First-principles data

When V5GaSi2 (#140) is calculated with r2SCAN, the principal component of the electric field gradient at the gallium site is 2.17 ×10²¹ V/m², the quadrupole asymmetry parameter for gallium is 0.00, the magnitude of the Ga quadrupole coupling constant is 8.98 MHz, the maximum gallium nuclear quadrupole resonance (NQR) frequency is 4.49 MHz, the principal component of the electric field gradient at the silicon site is 1.70 ×10²¹ V/m² and the quadrupole asymmetry parameter for silicon is 0.45. We ran r2SCAN+rVV10 on C17H12N2O (#2) and found that its number of 2p electrons per nitrogen atom in filled states is 3.5 and its mean energy of the filled nitrogen 2p states measured from the valence band edge is -3.58 eV. We ran r2SCAN on K6Cd2O5 (#8) and found that its calculated lowest direct bandgap is 1.58 eV. When K4Pd(PO4)2 (C2/m) is calculated with r2SCAN, the formation energy from the elements is -2.19 eV atom⁻¹. When In3Ga2Bi2 (#12) is calculated with r2SCAN+rVV10, the magnitude of the Bi quadrupole coupling constant is 97.6 MHz and the maximum bismuth nuclear quadrupole resonance (NQR) frequency is 15.0 MHz. When ZrNiPt2 (#139) is calculated with r2SCAN, the average Bader charge of Zr is 1.84 e, the average Bader charge of Ni is -0.07 e and the average Bader charge of Pt is -0.89 e. When PtAgTlH6 (#149) is calculated with r2SCAN, the energy above the ground-state hull is 47 meV per atom, the cohesive energy is 2.73 eV atom⁻¹, the mass density is 7.32 g/cm3 and the E_form (SOC) is 0.022 eV atom⁻¹. We ran r2SCAN on OsGe2 (osmium digermanide) (#12) and found that its solar absorptance α_s (opaque) is 55 %, its luminous transmittance of a 10 nm thick film is 25 %, its hyperbolic spectral bandwidth Δ(ħω) is 0.00 eV and its mean ε2 over 800–2500 nm (interband only, no Drude term) is 7.1.